Calculated properties

ordered Hg0.25Zn0.75Te (space group P3m1) by DFT-PBEsol => Debye characteristic temperature from elastic data 191.6 K
ordered ZnSe0.4Te0.6 (space group Cm) by PET-OMAD-S (machine-learned potential) => arithmetic mean of the Voigt and Reuss shear moduli 24.73 GPa, isotropic Young's modulus in the Voigt–Reuss–Hill (VRH) scheme 64.23 GPa